{"formula": "PbSc2Se4", "sg": "P2/m", "case": "carriers: electrons, per-atom: 0.05", "xc": "r²SCAN", "r2SCAN superconducting Tc for n-type doping of 0.05 electrons/atom [K]": 0.7, "superconducting critical temperature Tc at an electron doping of 0.05 per atom (anisotropic theory, r2SCAN) [K]": 2.3, "λ (r2SCAN, electron doping of 0.05 e/atom)": 0.44, "logarithmic moment ω_log of the r2SCAN Eliashberg spectral function at a doping level of 0.05 e⁻/atom [meV]": 11.4}
{"formula": "TiTaRe2", "sg": "Fm-3m", "xc": "r²SCAN", "volume per atom [A^3/atom]": 15.6}
{"formula": "BaCa4Ge2N6 (11-2)", "sg": "C2/m", "xc": "r²SCAN", "valence band maximum below the vacuum level [eV]": 2.86}
{"formula": "half-Heusler FeTiTe", "xc": "r²SCAN", "density ρ [g/cm3]": 7.70, "energy above the convex hull of competing phases [meV per atom]": 150, "cohesive energy per atom [eV atom⁻¹]": 4.28}
{"formula": "LiHf3N4 (100)", "sg": "Pm-3m", "xc": "r²SCAN", "surface energy γ [J/m^2]": 1.49}
{"formula": "Sr2Bi2ZnTi3O12 (10-1)", "sg": "C2", "xc": "r²SCAN", "surface energy γ [J/m^2]": 1.07}
{"formula": "ZnGaAlSiN4", "sg": "I-4", "xc": "HSE", "magnetic moment [μB per atom]": 0.00}
{"formula": "CaTa2O6", "sg": "P-3", "xc": "HSE06, on the structure from r2SCAN", "electronic contribution to the relative permittivity at the HSE06 level": 3.74}
{"formula": "K2Hf3O6(O2)", "sg": "C2/m", "case": "(100) surface", "xc": "r²SCAN", "surface energy γ [J/m^2]": 0.23}
{"formula": "YIn4GaN6", "sg": "Pmc21", "xc": "r²SCAN", "density ρ [g/cm3]": 6.41, "energy above the convex hull of competing phases [meV per atom]": 66, "cohesive energy per atom [eV atom⁻¹]": 4.21}
{"formula": "Fe8Co7Ni", "sg": "P4/mmm", "xc": "r²SCAN", "volume per atom [A^3/atom]": 11.4}
{"formula": "SiPF7 (100)", "sg": "Pmn21", "xc": "r2SCAN+rVV10", "valence band maximum below the vacuum level [eV]": 8.06}